DFT results

crystal  system  functional  remark  result
(0001)-oriented hexagonal La₂O₃ with a hydroxylated surface carrying 10.0 OH sites per nm²  surface O atom (bonded to 5 La; 3.3 Å below the adsorbate-free surface's top heavy atom) beside the adsorbed product of the step O-H* + AlMe3 → O-AlMe2* + CH4, coverage 0.83 per nm²  r²SCAN ΔSCF on r²SCAN+rVV10 geometries  its lab check passed, but had no case like this; one of several forms of this termination; the surface is metastable, as it has a lower form; the substrate's O line converged slowly; the product may have lower forms; a little less sure, as it converged slowly  oxygen 1s core-electron binding energy shift (ΔCEBE) from the same level in the substrate -0.45 eV; final-state relaxation term in BE(O 1s) − BE(substrate O 1s) -0.14 eV
a-Al₂O₃ on a-In₃GaZn₂O₈  O atom (bonded to 1 H at 1.00 Å and 2 Al at 1.80 to 1.83 Å; bonded to the added H; 2.0 Å into the amorphous Al2O3 from the interface) at an O vacancy with added 2 H (charge +4; 0.3 Å into the amorphous In3GaZn2O8 from the interface) in a stack  PBEsol ΔSCF on HSE06 geometries  atoms' shifts narrowly missed their lab check; one small model of the interface; includes a wider rearrangement of the stack; an unsure alignment; the passivant doesn't stay bonded at the defect; a lower structure may be missing  oxygen 1s binding energy minus its average over the interior of the amorphous Al₂O₃ lacking the defect 2.16 eV; ΔE_init(O 1s) relative to the mean binding energy inside defect-free a-Al₂O₃ 1.82 eV; core-hole relaxation contribution to the O 1s chemical shift vs. the defect-free a-Al₂O₃ interior average 0.34 eV
β-gallium oxide  S_{O}–N_{O} pair, charge +3, on the O site with 3 Ga at 1.84 to 1.94 Å, atom: O with 1 S at 1.66 Å and 2 Ga at 1.93 to 2.26 Å, 1.7 Å from the defect  PBEsol ΔSCF on r²SCAN geometries  such values missed their lab check  ΔEB(O 1s) relative to the same site in the perfect lattice 2.41 eV; O 1s XPS chemical shift vs. the mean of all oxygen sites in the defect-free crystal 2.19 eV
a-HfO₂ on a-SiO₂  added O atom (bonded to 1 O at 1.45 Å and 3 Hf at 2.19 to 2.42 Å; 3.4 Å into the amorphous HfO2 from the interface) at interstitial O (charge 0; 3.4 Å into the amorphous HfO2 from the interface) in a stack  PBEsol ΔSCF on HSE06 geometries  atoms' shifts narrowly missed their lab check; one small model of the interface  oxygen 1s binding energy minus its average over the interior of the amorphous HfO₂ lacking the defect 2.18 eV; ΔE_init(O 1s) relative to the mean binding energy inside defect-free a-HfO₂ 2.13 eV; core-hole relaxation contribution to the O 1s chemical shift vs. the defect-free a-HfO₂ interior average 0.05 eV